According to HSE06 hybrid DFT, H interstitial in low-density amorphous InGaZnO4 (5.53 g/cm³) (168-atom sample no. 1, Fermi level at the conduction band minimum, against ½H2) (remark: a learned potential made the glass; the activation energy is too high, to judge by measurements) has a combined formation (lowest) and long-range migration energy, E_f + Eb, in the +1 charge state of 0.39 eV.